Calculated properties

We ran DFT-r2SCAN on UHfN2 in I41/amd (remark: the magnetic order is undecided) and found that its largest atomic moment is 1.32 μB, its magnetisation is 0.39 T, its size of the spin polarisation at Fermi level is 7 % and its lead of parallel spins over the best other order is 1 meV per magnetic atom.